First-principles data

Q: What does PBEsol give for Ba2Y2O5 (space group Ima2, No. 46)?
A: The shear modulus (VRH average) is 41.71 GPa, the Hill Young's modulus EH is 108.5 GPa, the highest Gamma-point phonon wavenumber of the calculated cell is 641.1 cm⁻¹, the isotropic Poisson ratio (VRH) is 0.300, the polycrystalline longitudinal elastic wave velocity vl is 5.185 km/s and the speed of sound (shear waves, polycrystal) is 2.771 km/s.